Computed values

Task: estimate the PBEsol on r²SCAN geometries result for the recoil ejection of MoN from the surface of initially clean Mo(110) with 7.2 N atoms added per nm² (MoN with its shared ligands kicked outward normal to the surface, its Mo bonded to 10 surface Mo and 1 surface N atoms, its N atoms making 2 bonds to surface Mo, Mo 1.01 Å under the uppermost atom, 0.84 nm², 0 K) (remark: the same calculation in r2SCAN missed its lab check on differences between elements' cohesive energies).
Answer: unrelaxed removal energy of neutral MoN (all atoms fixed) 12.94 eV

Q: What does RPBE on r²SCAN geometries give for the recoil ejection of HfCl from the surface of (-111) surface of monoclinic HfO2, originally clean, then dosed with 0.8 HCl per nm² (HfCl with its shared ligands kicked outward normal to the surface, its Hf bonded to 6 surface O atoms and its Cl atoms making 2 bonds to surface Hf, Hf 1.82 Å under the uppermost atom, 1.31 nm², 0 K) (remark: not checked against measurements)?
A: The unrelaxed removal energy of neutral HfCl (all atoms fixed) is 21.25 eV.